DFT results

GaSb (F-43m), Cu on Ga's site at the Sb core of the 90° Shockley partial, Burgers vector 1/6⟨112⟩, line along ⟨110⟩, glide plane (111), core structure: glide set, with the double-period reconstruction, one defect per 17.3 Å of line | HSE06 on r²SCAN geometries (remark: not checked against measurements; an electronic state is unsure) | thermodynamically stable defect charge state at the core, midgap Fermi level -2 e | ground-state charge of the defect in bulk material away from the dislocation, E_F at the middle of the band gap -2 e | bulk defect level (0/-1) above E_v 0.07 eV | bulk defect level (-1/-2) above E_v 0.18 eV
cubic InP (F-43m), In-site Ni at a perfect (undissociated) screw dislocation, Burgers vector 1/2⟨110⟩, line along ⟨110⟩, core structure: glide set, reconstructed with a double period, one defect per 16.7 Å of line | HSE06 on r²SCAN geometries (remark: not checked against measurements) | thermodynamically stable defect charge state at the core, midgap Fermi level 0.00 e | ground-state charge of the defect in bulk material away from the dislocation, E_F at the middle of the band gap -1 e | charge transition level ε(+1/0) at the dislocation core, relative to the bulk VBM 0.63 eV | bulk defect level (0/-1) above E_v 0.23 eV